Computed values

RPBE predicts that B diffusion along the Σ9 (221)[1-10] symmetric tilt grain boundary in bcc Mo (remark: the same calculation in r2SCAN missed its lab check) has a segregation energy from its most stable site in bulk Mo (negative if bound) of -2.60 eV. RPBE gives O diffusion along the Mo(110)/Ru(0001) coincidence interface (matched at 15:16 surface cells, rotated by 24.7°, Ru strained by 3% and 0.9%) (remark: the same calculation in r2SCAN missed its lab check; an idealized interface) a segregation energy from its most stable site in bulk Mo (negative if bound) of -0.93 eV.